{"compound": "ZrSn2S3Se3", "space_group": "P3m1", "method": "r²SCAN+D3(BJ)-ATM", "lowest q = 0 optical phonon frequency ν_opt (minus sign if imaginary) [cm-1]": 18.49}
{"compound": "CaPdGeSi2", "space_group": "I4mm, no. 107", "method": "DFT-HSE06", "N(E) within ~0.2 eV of EF [states/eV per atom]": 0.240, "Voigt–Reuss–Hill shear modulus [GPa]": 31.14, "Young's modulus (Voigt–Reuss–Hill average) [GPa]": 84.09, "elastic stiffness c11 [GPa]": 115.7, "elastic stiffness c12 [GPa]": 78.66, "elastic stiffness c13 [GPa]": 80.85}
{"compound": "intermetallic TaIr2Cu", "space_group": "I4/mmm, no. 139", "method": "optB88-vdW", "remark": "doubtful: it includes the strain energy of another functional's geometry", "E_form [eV/atom]": -0.48}
{"compound": "intermetallic FeCo4Pd", "space_group": "P2/m, no. 10", "method": "N12", "E_form [eV/atom]": 0.07}
{"compound": "Si7C", "space_group": "Amm2, no. 38", "method": "vdW-DF-cx", "N(E) within ~0.2 eV of EF [states/eV per atom]": 0.097}
{"compound": "hafnium selenide (HfSe2)", "space_group": "R-3m, no. 166", "system": "biaxial ε∥ = -3%, (0001) plane", "method": "HSE06+D3", "remark": "doubtful: two programs disagree under rev-vdW-DF2", "calculated band gap Eg [eV]": 0.57, "measured": "HfSe2 (P-3m1): band gap = 1.13 eV (n-type)"}
{"compound": "AgAuBr4", "space_group": "C2/c", "method": "r²SCAN+D3(BJ)-ATM+SOC", "E_form [eV/atom]": -0.49}
{"compound": "ordered In0.6Al0.4N", "space_group": "R3m, no. 160", "method": "DFT-r2SCAN", "calculated smallest direct gap [eV]": 0.620, "measured": "In0.6Al0.4N (alloy, P63mc): optical gap = 2.3 eV (film, 298 K, apparent gap, high residual carrier concentration, optical transmittance)"}
{"compound": "intermetallic Ni2CuAl", "space_group": "I4/mmm, no. 139", "system": "+1% (001) biaxial strain, out-of-plane dimension fixed", "method": "PET-OMat-S (machine-learned potential)", "lowest q = 0 optical phonon frequency ν_opt (minus sign if imaginary) [cm-1]": 179.9}
{"compound": "intermetallic CaAg3Ga2", "space_group": "P6/mmm, no. 191", "method": "BEEF-vdW", "N(E) within ~0.2 eV of EF [states/eV per atom]": 0.423}
{"compound": "tantalum titanium carbide (TaTiC)", "space_group": "Pmmn, no. 59", "method": "DFT (LDA)", "remark": "doubtful: it includes the strain energy of another functional's geometry", "E_form [eV/atom]": -0.59}
{"compound": "intermetallic NiAgPb4", "space_group": "P4/mmm, no. 123", "method": "MACE-MPA-0 (machine-learned potential)", "lowest q = 0 optical phonon frequency ν_opt (minus sign if imaginary) [cm-1]": 19.42}
{"compound": "ordered TaW0.5Mo0.5P2", "space_group": "Pmm2, no. 25", "method": "DFT-r2SCAN", "N(E) within ~0.2 eV of EF [states/eV per atom]": 0.368}
{"compound": "La2SeSF2", "space_group": "Imm2, no. 44", "method": "DFT-r2SCAN", "maximum zone-centre vibrational frequency of the computational cell [cm-1]": 353.7, "formation energy referenced to the P-6m2 phases of LaSF and LaSeF [meV atom⁻¹]": 6.563}
{"compound": "Na6OTe2", "space_group": "Fm-3m, no. 225", "method": "LAK", "volume [Å³ per atom]": 25.0}
{"compound": "intermetallic LaIrCo2", "space_group": "C2/m, no. 12", "method": "PBEsol+DMFT", "highest long-lived on-site d-electron moment in the paramagnetic (PM) phase [μB]": 0.762, "largest equal-time local magnetic moment of any d shell [μB]": 1.592, "quasiparticle mass enhancement 1/Z": 2.097}
{"compound": "zirconium rhodium bismuth antimonide (Zr4Rh4BiSb3)", "space_group": "P-43m, no. 215", "method": "DFT-r2SCAN", "E_form [eV/atom]": -1.06}
{"compound": "lithium titanium nitride (Li2TiN2)", "space_group": "P-3m1, no. 164", "system": "uniaxial [1-100] strain of +1.2%", "method": "DFT-r2SCAN", "remark": "without LO-TO splitting", "top zone-centre optical mode [cm-1]": 693}
{"compound": "Rb2AsCl5", "space_group": "I4mm, no. 107", "method": "PBEsol+D3(BJ)", "remark": "doubtful", "harmonic mean of the directional hole effective masses [m_0]": 2.284}
{"compound": "Ba2TlNbO6", "space_group": "I4/m", "method": "DFT-r2SCAN", "static εr": 38.6}
{"compound": "W3Cr5", "space_group": "P4/mmm", "method": "MACE-MPA-0 (machine-learned potential)", "lowest q = 0 optical phonon frequency ν_opt (minus sign if imaginary) [cm-1]": 63.68}
{"compound": "barium silver gallium germanide (BaAgGaGe2)", "space_group": "I-4m2, no. 119", "method": "AM05", "remark": "doubtful: it includes the strain energy of another functional's geometry", "E_form [eV/atom]": -0.39}
{"compound": "calcium gallium oxide (Ca3GaO)", "space_group": "Pm-3m, no. 221", "system": "biaxial ε∥ = +1.6%, (001) plane", "method": "DFT-r2SCAN", "remark": "doubtful: the k-mesh, or the interpolation on it, may be too coarse", "volume [Å³ per atom]": 22.1}
{"compound": "Sn3TaC", "space_group": "Pm-3m", "method": "HISS", "volume [Å³ per atom]": 19.3}